Computed values

At the HISS level, an O vacancy with added F near the interface of HfO2/SiO2 on Si(001) (model 2) (top interface SiO2/Si(001), no. 1, 0.0 Å on the Si side) (remark: one site in one model; a metastable level in HSE06; the same calculation in HSE06 missed its lab check) shows an E_t − E_v (+1/0), Si of 1.25 eV and an E_t − E_v (0/-1), Si of 1.01 eV.